{"compound": "Ta2O3(SeO3)2", "space_group": "P21/c", "method": "r2SCAN meta-GGA", "calculated direct-gap volume deformation potential aV [eV]": -3.37, "bulk modulus under hydrostatic loading [GPa]": 65.1}
{"compound": "Ba2AuO3", "space_group": "#63", "method": "r2SCAN meta-GGA", "calculated direct-gap volume deformation potential aV [eV]": -0.41, "bulk modulus under hydrostatic loading [GPa]": 73.0}